Computed values

* Cu2Rb2SSe in #38: PBEsol me* 0.36 m0
* BaSrGaNbO6 in R-3m, 2 + 2 superlattice: HSE06 (remark: doubtful) me* 1.30 m0